Simulation summary

YSc₄GaN₆ in Cm, #8; rSCAN (remark: doubtful: it includes the strain energy of another functional's geometry); energy of formation: -1.8 eV per atom
ZrTi₃Ge₄Si₄ in C2, #5; r2SCAN; energy of formation: -0.4 eV per atom